Simulation summary

RPBE//r²SCAN+rVV10 run on clean W(110), (diethylamino)trimethylsilane adsorbed, 1.13 nm² cell (remark: not checked against measurements) finished: molecular adsorption energy (negative if bound) = 1.02 eV
RPBE//rev-vdW-DF2 run on Mo(C₆H₆)(CO)₂* fragmentation step giving Mo(C₆H₆)(CO)* + CO* on an Mo(110) slab (remark: this method puts whole depositions too far uphill; close to its periodic image, so may depend on the cell's size) finished: energy of reaction with all species adsorbed separately = 0.29 eV
r²SCAN-D4//ωB97X-D3(BJ) run on the gas-phase dissociative ionization e⁻ + Ta(NMe2)2 → Ta(NMe2) + NMe2⁺ + 2 e⁻ (remark: not checked against measurements; a ground state's spin is unsure; the ion is taken intact, though it has a lower isomer) finished: reaction threshold energy from thermochemistry at 0 K = 12.30 eV
DFT-r2SCAN run on indium zinc oxide (amorphous, 1 In per 2 Zn), O atom (bonded to 2 In and 1 Zn; to 3 In and 1 Zn without the defect; 3.95 Å from the defect) at interstitial H (charge -1; as a hydroxyl; nearest metals Zn at 2.5 Å, Zn at 2.5 Å, Zn at 2.7 Å, In at 2.9 Å and Zn at 3.1 Å) (remark: such values missed their lab check; a learned potential made the glass; it may ionize in a larger cell; metals trap two of the electrons, and in HSE06 such forms are almost never as stable as charge +1; includes a lasting rearrangement of the glass) finished: oxygen-17 quadrupolar coupling C_Q = 4.02 MHz, asymmetry parameter η of the electric field gradient tensor = 0.25
optB88-vdW//rev-vdW-DF2 run on reaction Ta(N(CH3)2)3(NH2)* → Ta(N(CH3)2)2(NH2)* + N(CH3)2* on N-terminated ε-TaN(10-11) (remark: this method puts whole depositions too far uphill) finished: energy of reaction with all species adsorbed separately = -0.52 eV
r²SCAN with semicore states run on amorphous phase of In-Ga-Zn-O with 1:3:2 cation stoichiometry, In atom (bonded to 5 O at 2.08 to 2.24 Å), defect-free, quenched sample 2 (remark: such values missed their lab check, which had only other elements; a learned potential made the glass) finished: ¹¹⁵In quadrupolar coupling constant C_Q = 370 MHz
DFT-HSE06 run on monoclinic (P21/c) Hf0.5Zr0.5O2 with Nb on 12.5% of the cation sites and N on 6.25% of the anion sites, stress-free, one quasi-random Hf14Zr14Nb4O60N4 cell (remark: not checked against measurements) finished: shortest edge length of the pseudo-cubic unit cell = 5.115 Å, length of the middle pseudocubic axis = 5.163 Å, longest pseudocubic axis = 5.302 Å
one-shot HSE06 on r²SCAN+rVV10 orbitals and geometries run on free-standing (111) slab of cubic (Fm-3m) HfO₂ with 5 cation layers, in-plane lattice relaxed, with areas as cut, bare, held to its symmetry (remark: not checked against measurements) finished: polymorph energy of the bulk from which the slab was cut, measured from the monoclinic (P21/c) bulk = 238.1 meV per cation